DFT results

a solid solution of 5 mol% GaN in AlN, Mg-doped at a level of 10^16.6 cm⁻³, grown under hydrogen (10^0 bar, 1125 °C, anion share 1) and thermally annealed at 1125 °C was studied in HSE (33% exact exchange) (remark: hydrogen from H2 or its compound with the anion, whichever gives it the lower chemical potential), where its acceptor ionisation energy equals 0.886 eV.